- Ti(NMe2)4 adsorbed on bare rutile TiO2(110), coverage 0.87 per nm², reacted: split into TiC6H18N3 (on O and Ti) and C2H6N (on Ti), 1 Ti-N bond opened: HSE06-D3//r2SCAN+rVV10 (remark: not checked against measurements; depends on the slab's thickness; other products may be lower) reactive adsorption energy from the gas (negative if exothermic) -3.68 eV
- Hf(NEtMe)4 adsorbed on Ge(100)-(2×1), with one OH and one H on each dimer, and every OH on the same side of the row, coverage 0.39 per nm², reacted: HfC12H33N4 (with H from the surface, on O): r2SCAN+rVV10 (remark: not checked against measurements; other products may be lower) reactive adsorption energy from the gas (negative if exothermic) -2.52 eV
- SiMe3Cl adsorbed on GaN(0001), with three F for every four top Ga atoms, coverage 0.95 per nm², reacted: split into SiC3H9 (on F) and Cl (on Ga), 1 Si-Cl bond opened: RPBE-D3//r2SCAN+rVV10 (remark: not checked against measurements; the slab has an unscreened polarization field; other products may be lower) reactive adsorption energy from the gas (negative if exothermic) -1.66 eV
- NF₃ adsorbed on the clean MgO(100) surface, coverage 0.71 per nm², reacted: split into NF (on Mg and O) and 2 × F (on Mg), 2 F-N bonds opened: ωB97M-V//r2SCAN+rVV10 (remark: not checked against measurements; other products may be lower) reactive adsorption energy from the gas (negative if exothermic) -1.06 eV